BeZn₄S₄Te (space group R3m) by r2SCAN meta-GGA => lowest optical phonon frequency at Γ (imaginary shown as negative) 38.10 1/cm